We ran PET-OMat-S (machine-learned potential) on Pb₂Sn₂Te₃Se [I4/mmm] (remark: doubtful: the cell and its end members may not have kept one structure) and found that its mixing enthalpy with respect to P4/mmm PbSnTe₂ and P4/mmm PbSnSe₂ is 18.10 meV/atom. We ran SCAN on Pb2Sn2TeSe3 [I4/mmm] (remark: doubtful: it includes the strain energy of another functional's geometry) and found that its mixing enthalpy with respect to P4/mmm PbSnTe₂ and P4/mmm PbSnSe₂ is 29.04 meV/atom. When PbSnTeSe [P4/mmm] is calculated with rev-vdW-DF2 (remark: doubtful: it includes the strain energy of another functional's geometry), the mixing enthalpy with respect to P4/mmm PbSnTe₂ and P4/mmm PbSnSe₂ is 44.60 meV/atom.